Computed values

When SiGe (space group P3m1) (+3% biaxial strain in the (0001) plane) is calculated with MACE-MPA-0 (machine-learned potential), the strain energy is 20.19 meV per atom and the average in-plane normal stress (+ tensile, − compressive) is 4.651 GPa.